MgVF<sub>5</sub> (space group C2/c) | r²SCAN | mean distance between the vanadium site and the 7 closest atoms 2.060 Å